First-principles data

Compound & Symmetry & Functional & Remark & Result \\
\hline
YGeO$_{3}$ & P-31m & r2SCAN & - & ρ 4.36 g/cc; energy relative to competing phases 180 meV per atom; cohesive energy 5.96 eV/atom \\
Y$_{4}$CoSi$_{2}$ (yttrium cobalt silicide) & Cm & r2SCAN & the magnetic order is undecided & net magnetic moment μ 0.0 Bohr magnetons per atom \\
Pa2Se3 & Pnma & r2SCAN & - & formation enthalpy -1.6 eV/atom \\
(C2H5ON)(As4O6) & P-1 & HSE06+D3 & - & theoretical direct band gap 5.30 eV; ρ 2.90 g/cc; energy relative to competing phases 105 meV per atom \\